We ran r²SCAN-D4//ωB97X-D3(BJ) on the GeCl2⁻ + O dissociation channel of electron attachment to an isolated GeOCl2 molecule (remark: not checked against measurements) and found that its thermochemical threshold energy at 0 K is 1.92 eV.
When dissociative electron attachment to gas-phase CHF2CN producing CHF2⁻ and CN (parent molecule: difluoroacetonitrile) is calculated with PBE0-D3(BJ)//ωB97X-D3(BJ) (remark: not checked against measurements), the thermochemical threshold energy at 0 K is 4.38 eV.
When electron-impact dissociative attachment of TaFCl2 gas forming TaCl2 and F⁻ is calculated with r²SCAN-D4//ωB97X-D3(BJ) (remark: not checked against measurements; a ground state's spin is unsure), the thermochemical threshold energy at 0 K is 3.20 eV.
We ran r²SCAN-D4//ωB97X-D3(BJ) on the gas-phase dissociative ionization e⁻ + InMe2(NMe3) → InMe2⁺ + NMe3 + 2 e⁻ (remark: not checked against measurements) and found that its thermochemical threshold energy at 0 K is 6.58 eV.
We ran ωB97M-V//ωB97X-D3(BJ) on the gas-phase dissociative electron attachment e⁻ + ZrCpCl3 → ZrCl3⁻ + Cp (remark: not checked against measurements; a ground state's spin is unsure) and found that its thermochemical threshold energy at 0 K is 2.81 eV.
We ran PBE0-D3(BJ)//ωB97X-D3(BJ) on the gas-phase dissociative ionization e⁻ + Hf(EtCp)(NMe2)3 → Hf(EtCp)(NMe2)2⁺ (rearranged) + NMe2 + 2 e⁻ (remark: not checked against measurements) and found that its thermochemical threshold energy at 0 K is 8.59 eV.
When the gas-phase ion-pair formation e⁻ + CH3C≡CH → CH3CC⁺ (rearranged) + H⁻ + e⁻ (parent molecule: propyne) is calculated with CCSD(T)//ωB97X-D3(BJ) (remark: not checked against measurements), the thermochemical threshold energy at 0 K is 13.62 eV.
We ran B2GP-PLYP-D3(BJ)//ωB97X-D3(BJ) on the electron-induced heterolytic cleavage B(O)H → BO⁻ + H⁺ in the gas phase (remark: not checked against measurements) and found that its thermochemical threshold energy at 0 K is 15.85 eV.